First-principles data

G0W0@ωB97X-D3(BJ)//ωB97X-D3(BJ) predicts that gaseous SnPhCl3 (name: trichloro(phenyl)tin) (remark: not checked against measurements) has an IE of occupied level 2, numbered from the top with degenerate levels merged of 11.2 eV, an IE of occupied level 3, numbered from the top with degenerate levels merged of 11.8 eV, an IE of occupied level 4, numbered from the top with degenerate levels merged of 12.2 eV, an IE of occupied level 5, numbered from the top with degenerate levels merged of 12.7 eV, an IE of occupied level 6, numbered from the top with degenerate levels merged of 12.9 eV and an IE of occupied level 7, numbered from the top with degenerate levels merged of 13.5 eV.
RPBE ΔSCF on r2SCAN+rVV10 geometries predicts that an N atom (in H3N2; bonded to 2 H and N, and to Ta of the surface) of the adsorbed product of the step N2H4 → NHNH2* + H* (N2H4 dissociates at a bond to H) on Ta(110) (clean surface) (adsorbed at a surface density of 0.81 × 10¹⁴ per cm²) (remark: the product may have lower forms) has an E_B(N 1s) (E_F = 0, calibrated to one experimental line) of 400.46 eV.
r2SCAN+rVV10 predicts that ferroelectric orthorhombic (Pca2_1) Hf0.5Zr0.5O2(001) sandwiched between short-circuited Si-terminated CoSi2(001) electrodes (8 cation planes thick, ordered alloy, fluorite-type CoSi2 strained to fit the film, abrupt single-domain model, polarization counted from cubic fluorite, with 1/2 O added and 1/2 H added for each outermost cation at its top interface, polarized toward the top interface, at the interface that the polarization points away from) (remark: not checked against measurements; the electrode is strained by up to 5.1%; an electrode reconstructed) has a film–electrode spacing, measured from the outermost cations to the first electrode plane of 2.80 Å, a vertical buckling in the electrode's terminating layer at the interface of 0.12 Å, an area-normalized Bader charge of the adjacent half-electrode of 3.85 e/nm², a Bader atomic charge averaged over the film's outermost O atoms of -1.50 e and a furthest extent of the film's oxygen beyond its last cation layer towards the electrode of 1.18 Å.
ωB97X-D3(BJ) predicts that the gas-phase oxidative addition of H2S to RhCl3 to form RhH(SH)Cl3 (remark: a ground state's spin is unsure) has a Hirshfeld atomic charge on rhodium in reactant 1 of 0.47 e.
DD-r2SCAN predicts that the Bi_Ge–S_Ge center in Ge (total magnetization (μB): 1 for q = 0, 0 for q = -1) (remark: it has rearranged away from the named sites; one charge is never the lowest (negative U); such values missed their lab check) has a vertical photoionization energy for electron emission from charge state -1 of 0.36 eV and an E_em^vert (h⁺ capture, initial q = -1) of 0.34 eV.
r2SCAN+rVV10 gives an antiparallel bilayer of CdCl2 on GaSe with its upper layer shifted 1/6 of the cell's long diagonal from AbbA AcB stacking (letters from the bottom, anions uppercase, strained to a common lattice, AbbA BaC reached at 1/3) (remark: not checked against measurements) an energy with respect to the AbbA BaC stacking configuration of 39.03 meV per unit cell, a vertical separation between the closest atomic planes of neighboring layers of 3.541 Å and an electrostatic potential difference (vacuum above minus vacuum below) of 25.8 mV.
harmonic transition-state theory on rev-vdW-DF2 predicts that the reaction AlH(CH3)2* → Al(CH3)2* + H* on Al/Sc-terminated Al3Sc(111) precovered with 2.5 (MeCp) per nm² (2.03 nm² cell) (remark: this method missed its lab check on clean surfaces' barriers; the surface itself rearranges; the layer rearranges into a higher form than its reference, and a lower one may exist; may include a further rebuilding of the surface) has a log10 of the forward rate constant in s⁻¹ at 200 °C of 10.3, a log10 of the forward rate constant in s⁻¹ at 300 °C of 10.7, a log10 of the forward rate constant in s⁻¹ at 400 °C of 11.0, a log10 of the site-normalized backward rate constant in s⁻¹ at unit coverages, 300 °C of 9.6 and a log10 of the reactive sticking probability at 300 °C, assuming no blocking by the layer of 0.0.
r2SCAN+rVV10//rev-vdW-DF2 gives ring fragment cyclo[CCHCHCHCH] adsorbed on the Al-terminated NiAl(100) facet (remark: the same calculation in rev-vdW-DF2 missed its lab check) a formation energy relative to CH4(g) and H2(g) of 5.07 eV.
HSE06 at r2SCAN's lattice gives C on O's site next to Y on Hf's site in HfO2 [Pca21] (charge 0, at a 4-fold site of O, C1 symmetry, local vibrational mode: the only one, mainly a stretch of O-C) (remark: its lab check passed, but had no case like this) a harmonic wavenumber of 963 cm⁻¹.
HSE06 gives a near-interface O vacancy with N incorporated in an amorphous Al2O3/bixbyite In2O3(001) stack (in the amorphous Al2O3, 1.2 Å away from interface 1) (remark: one site in one model; a lower structure may be missing; includes a wider rearrangement of the stack; not checked against measurements) a reaction energy of defect passivation against N2 molecules, with E_F half the band gap below the conduction band edge of bixbyite-structured In2O3 (negative for an exothermic reaction) of 2.32 eV and a passivation reaction energy (negative if exothermic) from NH3, releasing 3/2 H2 (Fermi level at mid-gap of bixbyite In2O3) of 3.43 eV.
DD-r2SCAN gives F on C's site next to Sc on Si's site in 4H-SiC [P63mc] (in its lowest form at each charge) (remark: not checked against measurements) a (+2/+1) charge transition level above the VBM of 1.51 eV, a pressure coefficient of the energy separation from the VBM up to the (+2/+1) level of 2 meV/GPa and a pressure coefficient of the (+2/+1) transition level relative to the conduction band, as depth below the CBM of 1 meV/GPa.
LAK with a full core hole on r2SCAN geometries gives an O atom (of a hydroxyl; neighbours Ga at 1.90 Å (which has 4 O), Zn at 2.07 Å (5 O); H at 0.978 Å; 0.98 Å from the defect) at interstitial H (charge +1; as a hydroxyl; nearest metals Ga at 2.4 Å, Zn at 2.6 Å, Zn at 2.8 Å, Ga at 2.8 Å and In at 3.0 Å) in amorphous multicomponent oxide with In, Ga and Zn cations in a mole ratio of 1:1:2 (remark: such values missed their lab check; a learned potential made the glass) an O K-edge absorption onset shift relative to the same atom without the defect of 2.32 eV and a shift in the center of gravity of the O K-edge absorption relative to the same atom without the defect of 0.81 eV.
RPBE//rev-vdW-DF2 predicts that HCl adsorbed on Ni-terminated δ-Ni2Si(100) (axes b < a < c) precovered with 15.3 Si per nm² (1.05 nm² cell) (remark: the same calculation in rev-vdW-DF2 missed its lab check on clean surfaces; an adsorbed state may be short-lived; it binds differently on the clean surface) has a ΔE_ads relative to the clean surface (positive = weaker adsorption) of 0.13 eV.
rev-vdW-DF2 predicts that the band of the O-H stretch of weakly hydrogen-bonded OH bonded to Si (one mode per cell) at the reacting site after the step O-H* + Mo(NMe2)4 → O-Mo(NMe2)3* + HNMe2 on alpha-cristobalite SiO2 (101) surface carrying 4.9 × 10¹⁴ single silanols/cm² (cell area 1.6 nm²) (remark: not checked against measurements; the product may have lower forms) has an out-of-plane IR intensity per cell of 0.0 km/mol.
HSE06 on r2SCAN geometries gives an O atom (bonded to 2 In and 1 Ga; 2.40 Å from the defect) at an O vacancy (charge +2; the missing O was bonded to 2 Ga; nearest metals Ga at 1.9 Å, Ga at 2.7 Å, Ga at 2.8 Å, In at 2.8 Å and Ga at 3.1 Å) in amorphous InGaO_x (In/Ga = 1/2) (remark: such values missed their lab check; a learned potential made the glass) a ¹⁷O QCC (C_Q) of 5.42 MHz.
r2SCAN+rVV10 predicts that one N2 molecule in InGaZnO4 (amorphous) (saddle point at a single cell's diffusion bottleneck, whose center is 1.98 Å from the closest atom of the guest-free glass, closest contact d(N–O) = 1.60 Å) (remark: a learned potential made the glass; bonds of the glass change; the gas reacts beyond the saddle; the gas is partly an ion, which semilocal DFT favours; a lower path may be missing) has a highest harmonic frequency of the guest (host atoms fixed) of 1960 cm⁻¹, a harmonic wavenumber ν̃ of the 2nd highest guest mode in a rigid glass matrix of 630 cm⁻¹, a 3rd highest harmonic eigenfrequency of the guest with the glass immobilised of 390 cm⁻¹, a harmonic vibrational frequency of the guest's 4th highest mode with the glass atoms frozen of 370 cm⁻¹ and a harmonic vibrational frequency of the guest's 5th highest mode with the glass atoms frozen of 260 cm⁻¹.
r2SCAN with HSE06 band edges predicts that Rh_Nb in ferroelectric LiNbO3 [R3c, #161] (growth conditions chosen to minimise the dopant's formation energy, chemical potentials of -0.69 eV (Rh) and -7.72 eV (Nb) referenced to the elements) (remark: a lower state may be missing; the defect may not keep this charge in a larger cell; not checked against measurements) has a defect formation energy at the valence band maximum (q = -4) of 16.56 eV.
LAK on r2SCAN geometries predicts that Te-doped AlP (F-43m, 6.25% of P sites substituted, 1.5×10²¹ cm⁻³) (periodic charge-neutral doping, pristine r2SCAN lattice constants, SOC not included) (remark: not checked against measurements) has a free-electron count per dopant of 1.
r2SCAN+rVV10 gives a bilayer of HfSSe (S-Hf-Se from the bottom) on HfSSe (Se-Hf-S from the bottom) in AcB AcB stacking (sites lettered from the bottom, anions in capitals) (remark: not checked against measurements) an energy above the AcB CbA stacking of -19.66 meV per unit cell, a vertical separation between the closest atomic planes of neighboring layers of 3.025 Å, an interlayer shear mode frequency in the rigid-layer approximation of 14.9 cm⁻¹ and a wavenumber of the rigid-layer breathing mode of 29.5 cm⁻¹.
HSE06 on r2SCAN+rVV10 geometries predicts that Pca2₁ HfO2 with 6.25% In on cation sites, compensated by vacancies on 1.56% of O sites ((111)-oriented film at -2% epitaxial strain, biaxial, one Hf30In2O63 special quasirandom structure, uniform switching in which polar layers become spacers and vice versa) (remark: not checked against measurements) has an energy barrier to polarisation reversal, ΔE_b of 38.9 meV per formula unit.
PBEsol gives interstitial lanthanum diffusion in cubic Sc2O3 [Ia-3, #206] (path: the lowest for long-range travel, charge +3) (remark: not checked against measurements) an E_mig of 2.50 eV.
HSE06 gives single Sb adatom on a freestanding 1T-ZrS2 monolayer (remark: such values missed their lab check) an acceptor ionization energy (0/-1) of 1.88 eV, a (0/-1) charge transition level below the CBM of 0.17 eV and a vacuum-referenced (0/-1) charge transition level of -5.23 eV.
optB88-vdW on rev-vdW-DF2 geometries gives an ordered monolayer of the phosphonic acid C2H7O3P (R-PO(OH)2 → RPO3H* + ½ H2, R = ethyl) on unmodified rhodium (111) (4.02 × 10¹⁴ molecules/cm², 1 per cell) (remark: not checked against measurements; noisy by about 0.05 eV) a bare-substrate work function of 5.46 eV.
DD-PBE0 predicts that F_O in amorphous In-Ga-Zn-O (In:Ga:Zn = 2:1:1) (O site with Ga–O = 1.79 Å, Zn–O = 1.93 Å and In–O = 2.08 Å before defect formation) (remark: a learned potential made the glass; not checked against measurements; one site in one model) has a Fermi level, counted upwards from the conduction band minimum, at which the ion takes two electrons and parts into a neutral O vacancy and a distant ion (charge +1) of 0.35 eV.
RPBE on r2SCAN+rVV10 geometries gives a shorted metal-ferroelectric-metal structure of Pca2_1 HfO2(111) with Ru(0001) as top and bottom electrodes (6 cation planes thick, hcp Ru strained to fit the film, abrupt single-domain model, polarization counted from cubic fluorite, with 1/2 O added and 1/2 H added for each outermost cation at its top interface, polarized toward the top interface) (remark: not checked against measurements) an out-of-plane electric field E_z inside the film (negative if antiparallel to P) of 1.4 MV/cm.
transition-state theory on r2SCAN+rVV10 gives the ligand transfer O* + POCl3 → O-POCl2* + Cl*, which hands Cl to a top Mg atom (originally bonded to 5 O) on bare MgO(100) (1.41 nm² cell) (remark: not checked against measurements; a lower path may exist) a log10 of the rate per empty site in s⁻¹ for gas-phase reactant at 1 Torr crossing the barrier at 350 °C of 3.4, a log10 of the rate constant for crossing the barrier from the initial state, in s⁻¹, at 150 °C of 8.4, a log10 of the rate constant for crossing the barrier from the initial state, in s⁻¹, at 250 °C of 9.1 and a log10 of the rate constant for crossing the barrier from the initial state, in s⁻¹, at 350 °C of 9.6.
r2SCAN+rVV10 gives a parallel bilayer of GaSe-type GaTe with its upper layer shifted 1/6 of the cell's long diagonal from AbbA AbbA stacking (sites lettered from the bottom, anions in capitals, AbbA BccB is at 1/3) (remark: not checked against measurements) an energy difference ΔE from the AbbA BccB stacking order of 52.07 meV per unit cell, a vertical separation between the closest atomic planes of neighboring layers of 3.998 Å and an electrostatic potential difference (vacuum above minus vacuum below) of -6.5 mV.
r2SCAN with a full core hole predicts that an O atom (neighbours Ga at 1.90 Å (which has 4 O), Ga at 1.91 Å (4 O), Zn at 1.95 Å (4 O), Zn at 2.27 Å (4 O); 1.59 Å from the defect) at an O vacancy (charge +2; the missing O was bonded to 1 In, 1 Ga and 2 Zn; nearest metals Zn at 2.1 Å, Zn at 2.3 Å, Ga at 2.3 Å, In at 2.6 Å and Ga at 2.9 Å) in amorphous multicomponent oxide with In, Ga and Zn cations in a mole ratio of 1:1:4 (1 eV line broadening, absolute energy scale set by the measured peak of ZnO) (remark: not checked against measurements; a learned potential made the glass) has an absolute height of the 1st of 2 peaks in the oxygen K-edge absorption spectrum of 1.40 Mb and a σ_peak (O K-edge, 2nd of 2 peaks) of 0.39 Mb.
HSE06 predicts that oxygen interstitial near the heterointerface of an amorphous HfO2 film on amorphous Al2O3 (in amorphous HfO2, 1.8 Å away from interface 1, relaxed coordination 2 × Al + 1 × O in charge state +2 and 4 × Al in charge state -2) (remark: one site in one model; the defect moves or rebonds away from this site; its depth differs with its charge; this method missed its lab check) has an effective correlation energy U (negative for negative-U behavior), charge state +1 of -0.34 eV.
RPBE on rescaled rev-vdW-DF2 geometries gives interstitial phosphorus just below the Si/Ti-terminated (210) surface of TiSi (axes b < c < a, 1.0 P atoms/nm², most stable site 2.15 to 4.3 Å deep) (remark: the same calculation in rev-vdW-DF2 missed its lab check on pure metals; metastable, as a structure with a displaced host atom lies over 1 eV lower) an energy of absorption per P atom from PH3 gas with release of 3/2 H2 gas (negative if exothermic) of 2.44 eV and an energy relative to the P adatom of 3.13 eV.
harmonic transition-state theory on optB88-vdW//rev-vdW-DF2 predicts that the reaction Ir(C2H4)2(acac)* → Ir(C2H4)2* + acac* on Ir(211) precovered with 2.2 Si per nm² (1.82 nm² cell, acac: acetylacetonate) (remark: the same calculation in rev-vdW-DF2 missed its lab check on clean surfaces' barriers; may be too fast, as any rise to the separated fragments isn't counted) has a log10 of the fraction of gas-phase collisions with the surface that lead to reaction at 300 °C of 0.0.
PBE0-D3(BJ)/SMD//B3LYP-D4 with no outer waters gives the aqueous equilibrium [Pt(OH)4(H2O)2] + C2H7NO ⇌ [Pt(C2H6NO)(OH)3(H2O)] + 2 H2O (ligand, in any protonation state: ethanolamine) (remark: not checked against measurements, and ωB97M-V/SMD's mean absolute error on binding constants is 9.3 log units) a logarithmic equilibrium constant log K at 25 °C of 17.1.